First-principles data

Compound	Space group	Method	Result
trigonal Mo$_{2}$Nb$_{4}$Ti$_{3}$	P-3m1	AM05	density of states within about 0.2 eV of the Fermi level 1.435 states/eV per atom
cubic Ba$_{2}$InNa	Fm-3m	r2SCAN+D4	density of states within about 0.2 eV of the Fermi level 0.949 states/eV per atom; mean Fermi velocity 2.578 10⁵ m/s
tetragonal Ti$_{4}$W	I4/m	optB88-vdW	density of states within about 0.2 eV of the Fermi level 1.629 states/eV per atom
trigonal S$_{2}$SeSn$_{2}$Te	P3m1	r2SCAN+rVV10	density of states within about 0.2 eV of the Fermi level 0.209 states/eV per atom